{"compound": "CaPtSi2", "space_group": "Cmcm, #63", "method": "r2SCAN", "N(EF) [per eV per atom]": 0.29}
{"compound": "Mn7Ti(PO4)12", "space_group": "P1", "method": "r2SCAN+U", "N(EF) [per eV per atom]": 0.27}
{"compound": "Mg4Pt2Zn", "space_group": "R-3m, #166", "method": "r2SCAN", "N(EF) [per eV per atom]": 0.35}
{"compound": "Mg4VRh5", "space_group": "P4/mmm", "method": "r2SCAN", "N(EF) [per eV per atom]": 0.52}
{"compound": "Ba2Mg4SnGe3", "space_group": "P-4m2, #115", "method": "r2SCAN", "N(EF) [per eV per atom]": 0.20}
{"compound": "Mg2RuIrP2", "space_group": "Ibam", "method": "r2SCAN", "N(EF) [per eV per atom]": 0.34}
{"compound": "ZrTiCS", "space_group": "P-6m2, #187", "method": "r2SCAN", "N(EF) [per eV per atom]": 0.22}
{"compound": "Sr2Au3Al6", "space_group": "P-62m, #189", "method": "r2SCAN", "N(EF) [per eV per atom]": 0.34}
{"compound": "La2Cu3AgGe4", "space_group": "P-4m2, #115", "method": "r2SCAN", "N(EF) [per eV per atom]": 0.32}
{"compound": "HoNi9In2", "space_group": "P4/mbm, #127", "method": "r2SCAN", "N(EF) [per eV per atom]": 0.77}
{"compound": "Co2Ni3", "space_group": "C2/m, #12", "method": "r2SCAN", "N(EF) [per eV per atom]": 0.99}
{"compound": "HfFe2Al10", "space_group": "Cmcm, #63", "method": "r2SCAN", "N(EF) [per eV per atom]": 0.23}
{"compound": "Mg5TiPd6", "space_group": "Cmmm, #65", "method": "r2SCAN", "N(EF) [per eV per atom]": 0.45}
{"compound": "Sc2Pd2Au", "space_group": "C2/c, #15", "method": "r2SCAN", "N(EF) [per eV per atom]": 0.52}
{"compound": "AcNiSi3", "space_group": "I4mm, #107", "method": "r2SCAN", "N(EF) [per eV per atom]": 0.22}
{"compound": "NbCrPt2", "space_group": "P4/mmm", "method": "r2SCAN", "N(EF) [per eV per atom]": 0.85}
{"compound": "CrMo2S4", "space_group": "C2/c, #15", "method": "r2SCAN", "N(EF) [per eV per atom]": 0.19}
{"compound": "Y2B3C", "space_group": "Pmm2", "method": "r2SCAN", "N(EF) [per eV per atom]": 0.22}
{"compound": "Co5RhIr4", "space_group": "P-1, #2", "method": "r2SCAN", "N(EF) [per eV per atom]": 0.76}
{"compound": "La9In2Al", "space_group": "P4/mmm, #123", "method": "r2SCAN", "N(EF) [per eV per atom]": 1.30}
{"compound": "Ti3SnB", "space_group": "Pm-3m, #221", "method": "r2SCAN", "N(EF) [per eV per atom]": 0.64}
{"compound": "TlBeMnTe3", "space_group": "Cmcm, #63", "method": "r2SCAN+rVV10", "N(EF) [per eV per atom]": 0.35}
{"compound": "Ni8Sb", "space_group": "I4/mmm, #139", "method": "r2SCAN", "N(EF) [per eV per atom]": 1.07}
{"compound": "Sr2Pd4GeAs3", "space_group": "P-4m2, #115", "method": "r2SCAN", "N(EF) [per eV per atom]": 0.55}